First-principles data

NiCuAl5 (Cm) was studied in BLYP (remark: doubtful: it includes the strain energy of another functional's geometry), where its ΔEf equals -0.22 eV atom⁻¹.
Within vdW-DF2, IrRhPt6 (P-6m2, No. 187) (remark: doubtful: it includes the strain energy of another functional's geometry) is found to have a ΔEf of 0.26 eV atom⁻¹.
ZnTiCl6 (R-3, No. 148) was studied in LDA, where its ΔEf equals -1.61 eV atom⁻¹.
Within PBE, Pb8Cd2S5Te5 (Cm, No. 8) is found to have a ΔEf of -0.42 eV atom⁻¹.